At the r²SCAN+rVV10 on r²SCAN geometries level, an La atom inserted into amorphous La2O3 (EF = Eg/2 above the VBM) (remark: not checked against measurements; a learned potential made the glass) shows an energetically favored charge state of 3 e.
According to DFT-r2SCAN, the Ir_Al defect in α-Al2O3 (R-3c, rhombohedral) (total magnetization (μB): 2 for q = +2, 1 for q = +1) (remark: such values missed their lab check) has an emission FWHM at 0 K for electron capture in charge state +2 of 0.68 eV.
At the DFT (LDA) level, the rutile polymorph of TiO2 ((101) film clamped to the lattice of SnO2, space group Pc) (remark: not checked against measurements) shows a calculated band gap of 2.1 eV.
According to r²SCAN+rVV10//rev-vdW-DF2, cyclo[CCH(O)CHCH2CHCH] adsorbed on Ir(211) (remark: the same calculation in rev-vdW-DF2 missed its lab check) has a formation energy E_f with respect to gaseous H2O, CH4 and H2 of 5.74 eV.
At the transition-state theory with Eckart tunneling on PBE0-D3(BJ)//ωB97X-D3(BJ) level, the gas-phase reaction Ru(cyclo[CHCHCHCHN])(EtCp) + SiH(NH2)3 → RuH(cyclo[CHCHCHCHN]) + Si(NH2)3(cyclo[C(CH2CH3)CHCHCHCH]) (second reactant: a molecular model of a hydride on nitride; surface modeled: silicon nitride) (remark: not checked against measurements; in ωB97M-V at 300 °C it's limited by the products' separation, so only an upper bound; another of the model's groups binds in the highest saddle, which may lie too low) shows a log10 of the high-pressure-limit rate constant (cm³ molecule⁻¹ s⁻¹) at 100 °C of -56.8, a log10 of the high-pressure-limit rate constant (cm³ molecule⁻¹ s⁻¹) at 200 °C of -46.5, a log10 of the high-pressure-limit rate constant (cm³ molecule⁻¹ s⁻¹) at 300 °C of -39.8 and a log10 of the high-pressure-limit rate constant (cm³ molecule⁻¹ s⁻¹) at 400 °C of -35.0.
At the optB88-vdW//rev-vdW-DF2 level, the reaction SiClOC(CH3)(CHC(CH3)(O))* → acac* + SiCl* on Si-terminated CoSi2(111) (acac: acetylacetonate) (remark: not checked against measurements) shows a ΔE_rxn (species adsorbed separately) of 0.50 eV.
At the CCSD(T)//ωB97X-D3(BJ) level, the gas-phase reaction TiI4 + HCl → TiClI3 + HI (remark: the same calculation in ωB97M-V missed its lab check on transition metals' reaction enthalpies) shows a ΔH_rxn at 298 K of -1.6 kJ/mol.
According to a collision-limit estimate on ωB97M(2)//PBE0-D3(BJ), the gas-phase reaction [InH2(OH)]2 → 2 InH2(OH) (remark: not checked against measurements) has a log10 of an upper bound on the high-pressure rate constant in s⁻¹ at 200 °C of -3.6, a log10 of an upper bound on the high-pressure rate constant in s⁻¹ at 300 °C of 0.2 and a log10 of an upper bound on the high-pressure rate constant in s⁻¹ at 400 °C of 2.9.
According to RPBE on r²SCAN+rVV10 geometries, one gallium atom on an unsupported, defect-free monolayer of 1T-PtSe2 (remark: not checked against measurements; a trap on the path costs more to leave) has a through-plane migration barrier across the sheet from the landing site of 1.68 eV.
At the binary-encounter-Bethe (BEB) theory on Hartree-Fock orbitals with an ωB97M-V threshold level, gaseous SnH2Et2 (name: diethyldihydridotin) (remark: not checked against measurements) shows a σ_max (total electron-impact ionization) of 15.9 Å² and an electron energy at the ionization cross section maximum of 68 eV.
According to DFT-HSE06, O interstitial in amorphous In-Ga-Zn-O (In:Ga:Zn = 2:1:3) (at a site where it rests at charge 0 as a peroxide ion, with O bonded to In at 2.09 Å, In at 2.19 Å, and O bonded to In at 2.20 Å, Zn at 2.24 Å, Fermi level at the conduction band minimum, against ½O2) (remark: a learned potential made the glass; not checked against measurements, and a related check on crystals missed; one site in one model) has an E^f (q = 0) of 0.97 eV and an E^f (q = -2) of -0.88 eV.
According to transition-state theory on r²SCAN+rVV10, ethanol adsorbed on a-MoO3 with 4.1 OH/nm² (Mo native oxide model) (surface cell area 1.46 nm²) (remark: not checked against measurements; one patch of a glass that a learned potential made) has an Arrhenius desorption activation energy of the intact molecule at 250 °C of 1.05 eV, a log10 of the pre-exponential factor for molecular desorption in s⁻¹ at 250 °C of 17.1, a log10 of the rate constant for non-dissociative desorption in s⁻¹ at 150 °C of 4.5, a log10 of the rate constant for non-dissociative desorption in s⁻¹ at 250 °C of 6.9, a log10 of the rate constant for non-dissociative desorption in s⁻¹ at 350 °C of 8.5 and a log10 of the rate constant for non-dissociative desorption in s⁻¹ at 450 °C of 9.7.
At the PBE0-D3(BJ) on r²SCAN+rVV10 geometries level, the reaction Ta-N + HF → Ta-F + H-N of one molecule with one Ta-N bond in glassy Ta3N5 (one site selected for a low-lying product, d(Ta–N) = 1.91 Å, ∠Ta–N–Ta = 109° and 133° involving this bond, attacked Ta with 4 N neighbors, leaving N with 3 Ta) (remark: the same calculation in r2SCAN+rVV10 missed its lab check on reaction energies; a learned potential made the glass; other bonds change too; the search is unsure in glasses with a metal; the molecule splits at another bond first; the attacked bond doesn't fully break) shows a ΔrE relative to the infinitely separated molecule and glass, negative if exoergic of -1.86 eV.
According to PBE0-D3(BJ)//ωB97X-D3(BJ), the gas-phase dissociative electron attachment e⁻ + HfCp2(OH) → HfCp(OH)⁻ + Cp (remark: not checked against measurements) has a thermochemical onset at 0 K of 4.10 eV.
At the DFT-r2SCAN level, Ni3Sn (Pmmn, orthorhombic) (with lattice parameters ordered a < b) (remark: not checked against measurements) shows a total Fermi surface area, summed over both spins of 30.1 Å⁻², a mean Fermi velocity vF of 4.30 ×10⁵ m/s and a N(EF) of 0.570 states/(eV atom).
At the HSE06 on r²SCAN geometries level, a Ga atom (bonded to 5 O; 3.18 Å from the defect) at an O vacancy holding one H (charge -1; as H on metal; the missing O was bonded to 1 Ga and 3 Zn; nearest metals Ga at 1.6 Å, Zn at 1.6 Å, Ga at 2.0 Å, Ga at 3.2 Å and Ga at 3.3 Å) in amorphous multicomponent oxide with In, Ga and Zn cations in a mole ratio of 1:3:2 (remark: such values missed their lab check; a learned potential made the glass; it may ionize in a larger cell; metals trap two of the electrons, and in HSE06 such forms are almost never as stable as charge +1) shows a gallium-71 quadrupolar coupling C_Q of 18.0 MHz.
According to DFT-PBEsol, the band of the antisymmetric deformation of CH3 bonded to Si (6 modes per cell) at the reacting site after the step O-H* + SiMe3(NMe2) → O-SiMe3* + HNMe2 on hydroxylated wurtzite ZnO(0001), with 5.6 bridging OH per nm² (1.1 nm² cell) (remark: not checked against measurements; the slab has an unscreened polarization field; the product may have lower forms; rough, from few k-points) has an IR band intensity per simulation cell (sum over both field directions parallel to the surface) of 12 km/mol.
At the DFT-HSE06 level, D011 Al3Ni (remark: not checked against measurements) shows a resistivity–mean free path product for transport along a, constant-λ approximation of 18.3 ×10⁻¹⁶ Ω m², a (ρ₀λ)_b, constant mean free path of 12.4 ×10⁻¹⁶ Ω m², a ρ₀λ product along c (constant mean free path approximation) of 15.8 ×10⁻¹⁶ Ω m² and a product of bulk resistivity and electron mean free path, averaged over current directions, with constant mean free path of 15.1 ×10⁻¹⁶ Ω m².
According to PBEsol ΔSCF on r²SCAN geometries, a Si atom (bonded to 4 O at 1.60 to 1.63 Å; 4.6 Å into the amorphous SiO2 from the electrode's outer plane) in a stack of metal-insulator-metal stack (amorphous SiO2, TiN(001) electrodes, O excess of 1.7 atoms/nm²) (remark: atoms' shifts narrowly missed their lab check; one small model of the interface; the oxide's binding energies are probably too high) has a Si 2p core-electron binding energy (CEBE) from the Fermi level, with one-line calibration to experiment of 103.53 eV.
At the r²SCAN with semicore states level, the 48 In atoms in amorphous multicomponent oxide with In, Ga and Zn cations in a mole ratio of 4:1:1 (quenched structure 1, no defects) (remark: such values missed their lab check, which had only other elements; a learned potential made the glass) shows an all-site mean magnitude of C_Q (e²qQ/h) for ¹¹⁵In of 212 MHz, a mean absolute value of C_Q (e²qQ/h) for ¹¹⁵In in the 3 InO4 polyhedra of 215 MHz, a mean absolute value of C_Q (e²qQ/h) for ¹¹⁵In in the 24 InO5 polyhedra of 219 MHz and a mean absolute value of C_Q (e²qQ/h) for ¹¹⁵In in the 21 InO6 polyhedra of 203 MHz.
According to RPBE//rev-vdW-DF2, the reaction Ir(Me-amd)(CO)2* → Ir(Me-amd)(CO)* + CO* on Al/Ir-terminated IrAl(110) (Me-amd: N,N'-dimethylacetamidinate) has an intrinsic activation energy of the surface step, from the adsorbed reactant of 0.01 eV and an apparent activation energy relative to the gas-phase reactant of -0.92 eV.
At the harmonic transition-state theory on rev-vdW-DF2 level, the reaction Mo((CH3)3CN)(N(CH3)2)2* → Mo(N(CH3)2)2* + (CH3)3CN* on Mo(111) (remark: this method missed its lab check on barriers; a lower minimum than the products' lies just after the saddle) shows a log10 of the backward rate constant in site⁻¹ s⁻¹ at 300 °C and unit coverages of 6.4.
At the DFT-HSE06 level, Sn on Si's site in α-quartz SiO2 (P3221) (net spin 0 μB at charge 0 and 1 μB at charge -1) (remark: the same atoms are lower as another defect; one vibration describes it poorly; such values missed their lab check) shows a S (q = 0, from the q = -1 geometry) of 85, an effective phonon energy ħΩ in charge state 0, along the 0/-1 configuration coordinate of 21 meV, a S (q = -1, from the q = 0 geometry) of 49, an effective phonon energy ħΩ in charge state -1, along the 0/-1 configuration coordinate of 26 meV and a luminescence band width at 0 K for capture of a hole by the defect with charge -1 of 0.63 eV.
According to HSE06 ΔSCF on r²SCAN geometries, interstitial O in bixbyite In2O3 (Ia-3) (charge 0, atom: O with 1 O at 1.50 Å and 2 In at 2.09 to 2.16 Å, part of the defect) (remark: such values missed their lab check) has an O 1s core-level binding energy shift from the defect-free crystal of 1.81 eV.